DFT results

rubidium azide (P4/mmm, tetragonal), in the KN3 lattice by HSE06 hybrid DFT => average nearest-neighbor distance 1.628 Å, avg. NN distance at the Rb site (8 neighbors) 2.995 Å
BaSbAsO6 (P312), at 4 GPa by TPSS => V/N 14 A^3/atom
KCa2InBr6 (R3) by r2SCAN meta-GGA => V/N 35 A^3/atom
HfRu2As2 (I4/mmm, tetragonal) by r2SCAN meta-GGA => ΔEf -0.4 eV atom⁻¹
Ni5ZnSe (P4/mmm, tetragonal) by DFT (PBEsol) => V/N 12 A^3/atom
potassium tribromide (R-3m, rhombohedral) by r2SCAN meta-GGA => ΔEf -1.1 eV atom⁻¹
La2YTi (Pmmm, orthorhombic) by DFT (PBEsol) => polycrystalline transverse sound velocity 1.863 km s⁻¹, Debye temperature from elastic constants 202.8 K
stannite Cu2MnSnS4 (I-42m), +1.5% biaxial strain in the (110) plane by PET-OMat-S (machine-learned potential) => strain-induced change in total energy 3.276 meV/atom, avg. in-plane stress (+ = tension) 1.691 GPa
Ti2Rh4SiGe (Cmmm, orthorhombic) by SevenNet-0 (machine-learned potential) => V/N 14 A^3/atom
ScLiZnAl (F-43m, cubic) by DFT (PBEsol) (remark: without LO-TO splitting) => highest Γ-point phonon frequency 410 cm-1
Sc3NiGa3Ge2 (P-62m, hexagonal) by HSE06 hybrid DFT => computed band gap 0.0 eV
Ag4Sn2S2TeSe3 (P1, triclinic) by HISS => electron effective mass 0.15 mₑ
Sr2ScO3H (I4mm) by r2SCAN meta-GGA => lowest Γ-point phonon frequency excluding acoustic modes (imaginary reported as negative) 65.87 cm-1, average high-frequency dielectric constant 3.773, polarization-averaged long-wavelength refractive index 1.942, birefringence (ne − no) -0.014
Ba2HFI2 (P-4m2, tetragonal), uniaxial strain ∥ [110]: +1.6% by HSE06+BSE => n_BSE(589 nm) 2.252
SrMgO2 (I41/amd, tetragonal) by SevenNet-l3i5 (machine-learned potential) => V/N 14 A^3/atom
RhPd2In3 (P4/mmm, tetragonal) by r2SCAN meta-GGA => bulk resistivity × MFP, c direction 12.48 10⁻¹⁶ Ω m²